DFT results

amorphous mixed oxide of indium, gallium and zinc in the atomic proportions 2:1:2, hydroxyl's O at interstitial H (charge +1)
functional: r2SCAN with half a core hole
remark: such values missed their lab check; a learned potential made the glass; some sites aren't minima in HSE06; some sites include a lasting rearrangement of the glass
avg. O K-edge XAS ΔE$_{onset}$ (6 sites bonded to 2 In + 1 Zn, ref. same atom without defect): 2.06 eV
avg. O K-edge XAS ΔE$_{onset}$ (4 sites bonded to 1 In + 1 Zn, ref. same atom without defect): 1.72 eV
avg. O K-edge XAS ΔE$_{onset}$ (4 sites bonded to 1 In + 2 Zn, ref. same atom without defect): 2.25 eV
defect-induced shift of the O K-edge XANES centroid for the same atom (mean of 28 sites): 1.48 eV
shift in the center of gravity of the O K-edge absorption spectrum relative to the same atom in the defect-free structure, lowest value among 28 sites: 0.99 eV
highest value over 28 sites of the oxygen K-edge X-ray absorption centroid shift, referenced to the same atom without the defect: 2.06 eV

amorphous mixed oxide of indium, gallium and zinc in the atomic proportions 2:1:3, O atom (neighbours Zn at 1.90 Å (which has 2 O), Zn at 1.96 Å (4 O), Zn at 2.03 Å (5 O), Zn at 2.08 Å (4 O); 2.83 Å from the defect) at an O vacancy (charge 0; the missing O was bonded to 1 In and 2 Zn; nearest metals Zn at 1.2 Å, In at 1.8 Å, Zn at 2.5 Å, Zn at 3.3 Å and Zn at 3.3 Å)
functional: r2SCAN with half a core hole
remark: such values missed their lab check; a learned potential made the glass
defect-induced shift of the same atom's O K-edge onset: -0.55 eV
O K-edge NEXAFS centroid shift referenced to the same atom without the defect: -0.09 eV

amorphous indium zinc oxide with an atomic In:Zn ratio of 1:2, O atom (neighbours Zn at 1.92 Å (which has 3 O), Zn at 1.96 Å (4 O), Zn at 2.03 Å (4 O), Zn at 2.06 Å (5 O); 2.75 Å from the defect) at an O vacancy (charge +2; the missing O was bonded to 1 In and 3 Zn; nearest metals In at 2.3 Å, Zn at 2.4 Å, Zn at 2.5 Å, Zn at 2.7 Å and Zn at 3.3 Å)
functional: r2SCAN with a full core hole
remark: such values missed their lab check; a learned potential made the glass
defect-induced shift of the same atom's O K-edge onset: -0.17 eV
O K-edge NEXAFS centroid shift referenced to the same atom without the defect: -0.12 eV

amorphous mixed oxide of indium, gallium and zinc in the atomic proportions 1:4:1, O atom (neighbours Ga at 1.88 Å (which has 4 O), Ga at 1.96 Å (5 O), Ga at 2.02 Å (5 O); 2.61 Å from the defect) at an O vacancy (charge +2; the missing O was bonded to 1 In and 2 Ga; nearest metals In at 1.8 Å, Ga at 2.2 Å, Ga at 2.5 Å, In at 3.2 Å and Ga at 3.5 Å)
functional: LAK with a full core hole on r2SCAN geometries
remark: such values missed their lab check; a learned potential made the glass; includes a lasting rearrangement of the glass
defect-induced shift of the same atom's O K-edge onset: 0.26 eV
O K-edge NEXAFS centroid shift referenced to the same atom without the defect: -0.21 eV